{"formula": "ThAl₃", "sg": "#194", "xc": "r2SCAN+SOC", "formation energy from the elements [eV atom⁻¹]": -0.44, "measured": "formation enthalpy = -26.7 kcal/mol, or -0.289 eV/atom (298 K)"}
{"formula": "SnGeS2", "sg": "Pmc21", "case": "sheet, 2 layers", "xc": "r2SCAN+rVV10", "remark": "doubtful", "electron affinity χ [eV]": 3.95}
{"formula": "Ca3Au", "sg": "Pnma", "case": "(010) surface, 9.7 Å film", "xc": "GGA-PBEsol", "E_surf [J m⁻²]": 0.55}
{"formula": "PtCoO₂ (11-20) surface", "sg": "#166", "case": "film 5.6 angstroms in thickness", "xc": "GGA-PBEsol", "electron work function [eV]": 4.92}